Calculated properties

Compound & Symmetry & System & Theory & E_RPBE(compound) − E_RPBE(competing-phase mixture) [meV/atom] \\
\hline
Ti2NiB2 & Cmmm & compare: mixture & RPBE against the same mixture relaxed again & 21 \\
CuNiF7 & P-1 & compare: mixture & RPBE against the same mixture relaxed again & -18 \\
CuAuGa2Al2 & P4mm & compare: mixture & RPBE against the same mixture relaxed again & 31 \\